First-principles data

Crystal  System  Theory  Remark  ²⁹Si Fermi contact term [MHz]  Anisotropic ²⁹Si hyperfine constant b (A∥ = a + 2b) [MHz]
c-silicon  defect pair of a substitutional indium atom and a substitutional gold atom, charge -1, spin 1/2, about Cs symmetry, nucleus: Si with 3 Si at 2.32 to 2.35 Å and 1 Au at 2.35 Å, 4.13 Å from the atom with the most spin  DD-PBE0 on HSE06 geometries  rough, as it's sensitive to the k-mesh; the isotropic part lacks core polarization  18.9  0.86
4H-silicon carbide  defect pair of an oxygen-on-carbon substitution and a carbon-on-silicon antisite, 4H polytype, charge +1, spin 1/2, on the hexagonal site of C and the quasi-cubic site of Si, about Cs symmetry, nucleus: Si with 4 C at 1.87 to 1.91 Å, 2.67 Å from the atom with the most spin, mean of 2 alike  r2SCAN on HSE06 geometries  the isotropic part lacks core polarization  -75.2  -4.57